Ba10Sb4O3 [I4/mmm]; r2SCAN+rVV10; Fermi-level DOS projected onto Ba 5d orbitals (per eV per Ba atom) 0.64; Fermi-level DOS projected onto Sb 5s orbitals (per eV per Sb atom) 0.004; Fermi-level DOS projected onto Sb 5p orbitals (per eV per Sb atom) 0.079; Fermi-level DOS projected onto O 2p orbitals (per eV per O atom) 0.011